DFT results

We ran r2SCAN+rVV10 on the band of the antisymmetric Si-C stretch of C bonded to four Si (mixed with the rock of SiH3 bonded to C; one mode per cell) at the reacting site after the step SiH4(g) → SiH3* + H* (at the two atoms of one dimer (bare Si and bare C)) on adsorbate-free Si(001)-(2x1) (simulation cell of 2.4 nm²) (remark: not checked against measurements; the structure has an imaginary mode, so may not be a minimum; the product may have lower forms) and found that its infrared intensity per cell for polarization perpendicular to the surface is 0.0 km/mol.
When the band of the bend of OH bonded to Hf (mixed with the torsion of OH bonded to Si; one mode per cell) at the reacting site after the step O-HfCl3* + H2O → O-HfCl2(OH)* + HCl (earlier: HfCl4 binds at O-H and loses Cl as HCl) on SiO2(101) (α-cristobalite, 4.9 single silanols/nm²) (simulation cell of 1.6 nm²) is calculated with DFT (PBEsol) (remark: not checked against measurements; the product may have lower forms; less sure, as it couples to atoms that were held), the infrared intensity per cell for polarization perpendicular to the surface is 26 km/mol.
We ran DFT (PBEsol) on the band of the O-H stretch of hydrogen-bonded OH bonded to two Al (the higher in wavenumber of 2 such; one mode per cell) at the reacting site after the step O-H* + (O)2MoF4* → (O)3MoF3* + HF (earlier: MoF6 binds at O-H and loses F as HF, then the grafted group loses F as HF to another O-H) on (0001)-oriented α-Al2O3 with a hydroxylated surface (15.3 bridging OH sites/nm²) (simulation cell of 1.4 nm²) (remark: not checked against measurements; the product may have lower forms; rough, from few k-points) and found that its infrared intensity per cell, sum of the two in-plane polarizations is 600 km/mol.
We ran DFT (PBEsol) on the band of the Al-O stretch of O bonded to Al and Mo (mixed with the Mo-O stretch of O bonded to Al and Mo; one mode per cell) at the reacting site after the step MoO2Cl2 → MoO2Cl* + Cl* on adsorbate-free AlN(10-10) (simulation cell of 0.9 nm²) (remark: not checked against measurements; the product may have lower forms) and found that its infrared intensity per cell for polarization perpendicular to the surface is 12 km/mol.
We ran HSE06-D3(BJ) on the band of the bend of OH bonded to Si (3 modes per cell) at the reacting site before the step O-H* + HfCl4 → O-HfCl3* + HCl on (0001) surface of β-Si3N4 bearing 6.0 OH and 6.0 NH per square nanometer (simulation cell of 1.5 nm²) (remark: not checked against measurements) and found that its infrared intensity per cell for polarization perpendicular to the surface is 86 km/mol.
We ran rev-vdW-DF2 on the band of the antisymmetric C-H stretch of CH3 bonded to Al (2 modes per cell) at the reacting site after the step AlHMe2 → AlMe2* + H* on bare Mo(110) (1.1 nm² cell) (remark: not checked against measurements; the product may have lower forms) and found that its infrared intensity per cell for polarization perpendicular to the surface is 0.9 km/mol.
We ran DFT (PBEsol) on the band of the umbrella of CH3 bonded to Al and Ir (one mode per cell) at the reacting site before the step Cl* + AlMe2* → AlMe2Cl (earlier: AlMe2Cl monomer dissociates at its bond to Cl) on uncovered (111) face of iridium (simulation cell of 1.0 nm²) (remark: not checked against measurements) and found that its infrared intensity per cell for polarization perpendicular to the surface is 1.1 km/mol.
We ran r2SCAN+rVV10 on the band of the Si-F stretch of F bonded to Si (mixed with the Si-F stretch of F bonded to Ru and Si; the lower in wavenumber of 2 such; one mode per cell) at the reacting site before the step F* + SiF3* → SiF4 (earlier: SiF4 dissociates at its bond to F) on uncovered (0001) face of ruthenium (simulation cell of 1.0 nm²) (remark: not checked against measurements) and found that its infrared intensity per cell for polarization perpendicular to the surface is 4.3 km/mol.
When the band of the skeletal bend at C bonded to three C and N (mixed with the rock of CH3 bonded to C; the 2nd highest in wavenumber of 3 such; one mode per cell) at the reacting site before the step O-H* + O-SiH2(NHtBu)* → (O)2SiH2* + tBuNH2 (earlier: SiH2(NHtBu)2 binds at O-H and loses NHtBu as tBuNH2) on amorphous InGaZnO4 surface with 6.9 OH groups per nm² (simulation cell of 1.2 nm²) is calculated with DFT (PBEsol) (remark: not checked against measurements; one small patch, and a learned potential made the glass; rough, from few k-points), the infrared intensity per cell, sum of the two in-plane polarizations is 7.2 km/mol.